* Ta$_2$NiTeSe$_4$ in Cmcm: r2SCAN+rVV10 reflectivity at 450 nm 34 %, reflectivity at 550 nm 38 %, reflectivity at 633 nm 37 %, reflectivity at 650 nm 38 %
* Y$_5$NiAg$_4$ in P4/mmm: DFT-r2SCAN reflectivity at 450 nm 35 %, reflectivity at 550 nm 40 %, reflectivity at 633 nm 50 %, reflectivity at 650 nm 51 %
* Ir4CuB3 in Pmmm: DFT-r2SCAN reflectivity at 450 nm 47 %, reflectivity at 550 nm 46 %, reflectivity at 633 nm 46 %, reflectivity at 650 nm 46 %
* Ba3Ru2Sn7 in Cmmm: DFT-r2SCAN reflectivity at 450 nm 45 %, reflectivity at 550 nm 47 %, reflectivity at 633 nm 49 %, reflectivity at 650 nm 51 %
* ScPt$_5$B in P4/mmm: DFT-r2SCAN reflectivity at 450 nm 54 %, reflectivity at 550 nm 54 %, reflectivity at 633 nm 51 %, reflectivity at 650 nm 50 %
* Y$_4$IrGa$_3$ in Pmm2: DFT-r2SCAN reflectivity at 450 nm 42 %, reflectivity at 550 nm 53 %, reflectivity at 633 nm 53 %, reflectivity at 650 nm 53 %
* Na$_2$PdIn$_8$ in P4/mmm: DFT-r2SCAN reflectivity at 450 nm 84 %, reflectivity at 550 nm 83 %, reflectivity at 633 nm 82 %, reflectivity at 650 nm 82 %
* YIrGa$_3$ in Pm$\bar{3}$m: DFT-r2SCAN reflectivity at 450 nm 51 %, reflectivity at 550 nm 48 %, reflectivity at 633 nm 49 %, reflectivity at 650 nm 49 %
* LiAcSi in P6$_3$/mmc: DFT-r2SCAN reflectivity at 450 nm 34 %, reflectivity at 550 nm 42 %, reflectivity at 633 nm 49 %, reflectivity at 650 nm 48 %
* CrCo$_2$ZnN in P4/mmm: DFT-r2SCAN reflectivity at 450 nm 42 %, reflectivity at 550 nm 47 %, reflectivity at 633 nm 55 %, reflectivity at 650 nm 56 %
* Cu5InGe in P4/mmm: DFT-r2SCAN reflectivity at 450 nm 52 %, reflectivity at 550 nm 58 %, reflectivity at 633 nm 73 %, reflectivity at 650 nm 76 %
* La$_2$MgCoSn in P4/mmm: DFT-r2SCAN reflectivity at 450 nm 46 %, reflectivity at 550 nm 48 %, reflectivity at 633 nm 46 %, reflectivity at 650 nm 47 %
* Fe$_3$Al$_2$Si in P$\bar{3}$m1: DFT-r2SCAN reflectivity at 450 nm 39 %, reflectivity at 550 nm 46 %, reflectivity at 633 nm 51 %, reflectivity at 650 nm 51 %
* BaCu$_5$GaP$_2$ in P4/mmm: DFT-r2SCAN reflectivity at 450 nm 40 %, reflectivity at 550 nm 38 %, reflectivity at 633 nm 41 %, reflectivity at 650 nm 41 %
* ScPd9Cu2 in P4/mmm: DFT-r2SCAN reflectivity at 450 nm 60 %, reflectivity at 550 nm 58 %, reflectivity at 633 nm 63 %, reflectivity at 650 nm 65 %
* Sr$_3$CaMg$_3$ in Cmmm: DFT-r2SCAN reflectivity at 450 nm 52 %, reflectivity at 550 nm 55 %, reflectivity at 633 nm 64 %, reflectivity at 650 nm 65 %
* Ca$_4$LaS$_5$ in I4/mmm: DFT-r2SCAN reflectivity at 450 nm 13 %, reflectivity at 550 nm 10 %, reflectivity at 633 nm 9 %, reflectivity at 650 nm 8 %
* GdCoC2 in Amm2: DFT-r2SCAN reflectivity at 450 nm 43 %, reflectivity at 550 nm 40 %, reflectivity at 633 nm 37 %, reflectivity at 650 nm 37 %
* AcRu$_2$Si$_2$ in I4/mmm: DFT-r2SCAN reflectivity at 450 nm 39 %, reflectivity at 550 nm 47 %, reflectivity at 633 nm 44 %, reflectivity at 650 nm 43 %
* TiAuGa in P6$_3$/mmc: DFT-r2SCAN reflectivity at 450 nm 49 %, reflectivity at 550 nm 51 %, reflectivity at 633 nm 52 %, reflectivity at 650 nm 52 %
* Fe$_3$Al in Pm$\bar{3}$n: DFT-r2SCAN reflectivity at 450 nm 56 %, reflectivity at 550 nm 62 %, reflectivity at 633 nm 62 %, reflectivity at 650 nm 62 %
* HfRhSi$_2$ in Pnma: DFT-r2SCAN reflectivity at 450 nm 53 %, reflectivity at 550 nm 52 %, reflectivity at 633 nm 48 %, reflectivity at 650 nm 48 %
* La$_2$IrSi$_3$ in P6/mmm: DFT-r2SCAN reflectivity at 450 nm 44 %, reflectivity at 550 nm 51 %, reflectivity at 633 nm 49 %, reflectivity at 650 nm 49 %
* Mg$_3$Ag$_4$Ga in I4/mmm: DFT-r2SCAN reflectivity at 450 nm 75 %, reflectivity at 550 nm 68 %, reflectivity at 633 nm 64 %, reflectivity at 650 nm 63 %